Simulation summary

Within ωB97X-D3(BJ), the transition state of the gas-phase protolysis Nb(N(CH3)2)5 + CH3OH → Nb(N(CH3)2)4(CH3O) + HN(CH3)2 (reaction path with spin multiplicity 1) is found to have a Nb-N distance (breaking bond) of 2.24 Å, a Nb-N Mayer bond order (breaking bond) of 0.56, a H-O distance (breaking bond) of 1.12 Å, a H-O Mayer bond order (breaking bond) of 0.62, a Nb-O distance (forming bond) of 2.32 Å and a Nb-O Mayer bond order (forming bond) of 0.43.